LDA on r2SCAN+rVV10 geometries gives a slab model of the orthorhombic Pca21 Hf0.5Zr0.5O2 (010) surface (free-standing, 6 cation layers) (spontaneous polarization along c, Hf and Zr on alternating atomic planes, 2:1 Cl-for-O exchange, 1 O replaced per 27 Å² of each surface) (remark: not checked against measurements; the bare film is only metastable) an energy change from the bare film (per O replaced by 2 Cl, taking up HCl and giving off H2O, negative if favorable) of -1.775 eV.
one-shot HSE06 on r2SCAN+rVV10 orbitals and geometries gives a free-standing (101) film of 5 cation layers cut from tetragonal (P42/nmc) HfO2 (indexed on a 3.6 × 3.6 × 5.2 Å cell, with 2 × (O replaced by NH) on each face per 45 Å² cell) (remark: not checked against measurements; the bare film is only metastable; it may have no barrier to the lower form; only metastable) an energy change from the bare film (per O replaced by NH, taking up NH3 and giving off H2O, negative if favorable) of 0.901 eV.
r2SCAN on r2SCAN+rVV10 geometries predicts that a free-standing (112) slab of tetragonal (P42/nmc) ZrO2 with 8 cation layers (hkl in the 3.6 × 3.6 × 5.2 Å cell setting, 3 HF/37 Å² adsorbed on each face) (remark: not checked against measurements; the bare film is only metastable; it may have no barrier to the lower form; only metastable) has an energy change from the bare film (per HF taken up, negative if favorable) of -2.094 eV.